DFT results

Crystal & Symmetry & Method & Remark & Formation enthalpy [eV atom⁻¹] \\
\hline
AuInGa4Se8 & F-43m & DFT-PBEsol & - & -0.40 \\
KBiZr2O6 & Pmm2 & DFT-PBE & - & -2.62 \\
Hf2NbO6 & P-3m1 & DFT-PBE & doubtful: it includes the strain energy of another functional's geometry & -3.00 \\
K3MnCu2F9 & P4/mmm & PBE+U & - & -2.60 \\